Calculated properties

tetragonal YMg$_6$Ti (space group P4/mmm, #123) was studied in r²SCAN, where its mean Bader charge (Y) equals 0.83 e, its mean Bader charge (Mg) equals 0.17 e and its mean Bader charge (Ti) equals -1.84 e.

monoclinic YZn$_{11}$Si (space group C2/m, #12) was studied in r²SCAN, where its interband ε2 (0.5 eV) equals 75, its interband ε2 (0.75 eV) equals 53, its interband ε2 (1 eV) equals 49, its interband ε2 (1.25 eV) equals 49, its interband ε2 (1.5 eV) equals 49 and its interband ε2 (2 eV) equals 41.

Within r²SCAN, tetragonal LaAu$_2$Al$_4$Si (space group P4/nmm, #129) is found to have a bulk modulus of 109 GPa.

Within r²SCAN, TiN (space group R3m) is found to have a nearest neighbours (Ti–N) of 2.05 Å.